| Formula | Space group | Case | Method | Remark | Thermopower at 900 K for a doping level of 1e+18 cm⁻³ [uV/K] | Thermopower at 900 K for a doping level of 1e+19 cm⁻³ [uV/K] | Thermopower at 900 K for a doping level of 1e+20 cm⁻³ [uV/K] | Thermopower at 900 K for a doping level of 1e+21 cm⁻³ [uV/K] |
|---|---|---|---|---|---|---|---|---|
| monoclinic Ag₂BiScSe₄ | #10 | mobile electrons | r2SCAN with spin–orbit coupling | The undoped crystal's own electrons and holes change the coefficient by 10 μV/K or more up to 10¹⁸ per cm³ at 600 K and up to 10¹⁹ at 900 K, and the second set's often at heavier doping and lower temperature too. Those values hang on the gap, and on giving electrons and holes the same relaxation time. r2SCAN usually makes a gap too narrow. HSE06 gives these bands a gap of 0.70 eV | -36 | -372 | -276 | -107 |